{"compound": "an O vacancy near the interface of SiO2 on the polar faces of 4H-SiC (model 3)", "system": "2.7 Å into the amorphous SiO2 from interface 1, the Si face, (0001), of 4H-SiC against SiO2, at a site bonded to 2 Si", "method": "HSE06 hybrid DFT", "remark": "one site in one model; shallow levels aren't counted", "favoured charge state with the Fermi energy at the 4H-SiC VBM [e]": 2, "stable charge state at the CBM of 4H-SiC [e]": 0.00}